| Compound | Case | Theory | Remark | O 1s BE shift (reference: O attached to C in AcOH vapor) [eV] | Initial-state O 1s chemical shift referenced to C-bonded O in the free AcOH molecule [eV] | Final-state effect on the O 1s core-electron binding energy shift from O bonded to C in gaseous AcOH [eV] |
|---|---|---|---|---|---|---|
| bare amorphous InGaZnO4 | O atom (in C2H3O2; bonded to C, and to Zn of the surface) of reacted acetic acid (split into C2H3O2 (on In and Zn) and H (on O)), coverage 0.86 per nm² | r2SCAN ΔSCF on r2SCAN+rVV10 geometries | not checked against measurements; one small patch, and a learned potential made the glass; other products may be lower | -0.15 | 1.89 | -2.04 |